First-principles data

Task: estimate the HSE06 result for α-NaFeO2-type SrHfN$_2$.
Answer: formation energy per atom -1.43 eV/atom

Q: What does r²SCAN give for K$_2$CdPdF$_6$ (Fm$\bar{3}$m)?
A: The formation energy per atom is -2.38 eV/atom.

Task: estimate the r²SCAN result for RbPb$_3$ (P6$_3$/mmc).
Answer: formation energy per atom -0.19 eV/atom

Q: What does r2SCAN+rVV10 give for La$_3$Ag$_3$Bi$_4$ (I$\bar{4}$3d)?
A: The theoretical band gap E$_g$ is 0.65 eV.

Q: What does r2SCAN+U give for Mn$_{16}$O$_{31}$ (Fmm2)?
A: The shear modulus μ is 113 GPa and the E is 290 GPa.

Task: estimate the G0W0 from r2SCAN (with r2SCAN's spin-orbit coupling added) result for LuMg$_2$TaN$_4$ (C2/c).
Answer: theoretical smallest direct gap from G0W0 with spin-orbit coupling 2.40 eV and theoretical offset of the smallest direct gap above the band gap in G0W0 with SOC 0.05 eV

Q: What does r2SCAN+D4 give for S$_5$O$_8$Cl$_6$ (C2)?
A: The atomic volume is 21.1 Å^3/atom.

Q: What does optB86b-vdW give for 3R-NbS$_2$ (R3m)?
A: The magnetization M is 0.00 μB/atom.